First-principles data

compound & symmetry & system & theory & remark & result & lab value \\
\hline
C16H22Br6F2As2Sn & P-1 & - & r2SCAN+D3(BJ) & - & calculated lowest direct bandgap 2.337 eV & - \\
BaCa$_{3}$Rh$_{6}$Cu$_{2}$ & R3m, #160 & - & r2SCAN & - & mass density 7.741 g/cm3; mean nearest-neighbor separation 2.762 Å; unit-cell edge length a 5.401 Å; c-axis length 25.53 Å; mean bond length between the Rh site and its 12 nearest neighbours 2.899 Å & - \\
BaCa3Sn2Sb4 & C2 & at 1 GPa & PBEsol & - & volume 29 Å³/atom & - \\
Pb$_{2}$WTiO$_{6}$ & C2/m, #12 & - & HSE06 & - & formation enthalpy -1.9 eV per atom & - \\
Y$_{4}$Co$_{2}$Sn$_{5}$ & C2/m, #12 & +1% equibiaxial strain in (010) & HSE06 & - & N(E) within ~0.4 eV of E$_{F}$ 0.435 states/eV per atom; strain-induced change in total energy 2.153 meV/atom; average in-plane stress (σ$_{xx}$ + σ$_{yy}$)/2 (tensile > 0) 1.432 GPa & - \\
cubic BaFeO$_{3}$ & Pm$\bar{3}$m, #221 & +1.2% strain applied along the [001] axis & r2SCAN & - & mass density 6.515 g/cm3; mean nearest-neighbor separation 2.132 Å; shortest O nearest-neighbour distance 1.963 Å; d$_{max}$ from O to its first coordination shell 1.994 Å; mean ε$_{trans}$ -0.387 % & unstrained BaFeO3 (perovskite type): density = 6.303 g/cm³ (X-ray cell volume) \\
CrPd$_{2}$ & Fmmm, #69 & - & rMGGAC & - & calculated E$_{g}$ 0.0 eV & - \\
Mg2CuAlSe4 & I-42m & - & LDA & - & m$_{h}$* (harmonic average over directions) 0.556 m_0 & - \\
NaCu$_{2}$LaP$_{2}$ & P$\bar{3}$m1, #164 & - & PBEsol+D3(BJ) & doubtful: it includes the strain energy of another functional's geometry & formation enthalpy -0.7 eV per atom & - \\
CoNi$_{3}$ & Pmmn, #59 & - & OFR2 & - & N(E) within ~0.2 eV of E$_{F}$ 1.253 states/eV per atom; spin polarisation near the Fermi level -75.37 %; largest on-site spin moment 1.826 Bohr magnetons & CoNi3 (Fm-3m): ordered moment = 1.9 μB (for Co, neutron diffraction) \\
SiSn & P$\bar{3}$m1, #164 & +2% uniaxial deformation along [11$\bar{2}$0], cell otherwise fixed & CHGNet 0.3.0 (machine-learned potential) & - & strain-induced change in total energy 2.831 meV/atom; uniaxial normal stress (compression negative) 1.748 GPa & - \\
CdI2-type YbI$_{2}$ & - & - & rVV10 & - & volume 39 Å³/atom & - \\